Computed values

the aqueous oxidation of the Si-Ge bond of SiH2(GeH3)-GeH3 (a cluster model of SiGe) by HOCl, 3 further explicit waters, etchant at 1 mol/L, one-step oxidation by r2SCAN-D4/SMD//B3LYP-D4 (remark: this method missed its lab check; only the oxidant's O transfer was searched, and its Cl transfer may be much faster; ωB97M-V's barriers for Ge and SiGe are far above those from measured etch rates) → Gibbs free energy barrier at 25 °C (largest rise from the reactants or any preceding minimum) 68.0 kJ/mol, log10 k (Eyring, per bond, k in s⁻¹, 25 °C, 1 M etchant) 0.9
neutral hydrolysis of the Si–O bond in the Sn silicate model cluster SiF<sub>3</sub>-OSn(OH)<sub>3</sub> in water, pure water, 3 explicit water molecules added, via the associative pathway by PBE0-D3(BJ)/SMD//B3LYP-D4 (remark: this method missed its lab check; the metal has fewer neighbors than in many solids, so may react far more easily than its film; the metal may hold too few waters; forms with a further bridge, which can be much lower, were left out) → Gibbs free energy barrier at 25 °C (largest rise from the reactants or any preceding minimum) 38.2 kJ/mol, log10 of the Eyring rate constant per bond (s⁻¹) in pure water at 25 °C 6.1